Simulation summary

Crystal  System  Theory  Remark  0 K bond dissociation energy [eV]
the gas-phase dissociation H2NCH2CH2NH2 → CH2NH2 + CH2NH2  parent molecule: ethylenediamine  ωB97M-V//ωB97X-D3(BJ)  not checked against measurements  3.15
gas-phase dissociation Zn(NHMe)2 → Zn(NHMe) + NHMe  -  ωB97M-V//ωB97X-D3(BJ)  not checked against measurements  3.27
gas-phase dissociation GaCl2(OPh) → GaCl2 + OPh  -  PBE0-D3(BJ)//ωB97X-D3(BJ)  not checked against measurements  2.75
IrCl3 + H channel of gas-phase IrHCl3 dissociation  -  r²SCAN-D4//ωB97X-D3(BJ)  not checked against measurements  2.67
gas-phase dissociation Rh(C4H6) → Rh + 1,3-C4H6  ligand: butadiene  ωB97M-V//ωB97X-D3(BJ)  not checked against measurements; a ground state's spin is unsure; an atom's spin-orbit lowering may be too small  2.10
the gas-phase dissociation Ti(NH2)(NMe2) → Ti(NMe2) + NH2  -  PBE0-D3(BJ)//ωB97X-D3(BJ)  not checked against measurements; a structure keeps a stray imaginary mode; a ground state's spin is unsure  3.97
reaction GaH<sub>2</sub>(PH<sub>3</sub>)(g) → GaH<sub>2</sub>(g) + PH<sub>3</sub>(g)  -  CCSD(T)//ωB97X-D3(BJ)  not checked against measurements  0.45
gas-phase dissociation BMe(OtBu) → B(OtBu) + CH3  -  CCSD(T)//ωB97X-D3(BJ)  not checked against measurements  2.23
splitting of a free SiHClBr molecule into neutral SiHCl and Br fragments  -  CCSD(T)//ωB97X-D3(BJ)  not checked against measurements  2.58
gas-phase dissociation AlMe2(CH2SiMe3) → AlMe2 + CH2SiMe3  -  ωB97M-V//ωB97X-D3(BJ)  not checked against measurements  3.71
the gas-phase dissociation GaCl3(C2H4) → GaCl2(C2H4) + Cl  -  PBE0-D3(BJ)//ωB97X-D3(BJ)  not checked against measurements  3.97
splitting of a free BOCl molecule into neutral BCl and O fragments  -  B2GP-PLYP-D3(BJ)//ωB97X-D3(BJ)  not checked against measurements  8.28